formula	symmetry	functional	bulk modulus B0 [GPa]
NbF4	I4/mmm, #139	rVV10	49